Computed values

formula, symmetry, method, heat of formation [eV/atom]
BiRhO4, I41md, DFT-r2SCAN, -0.9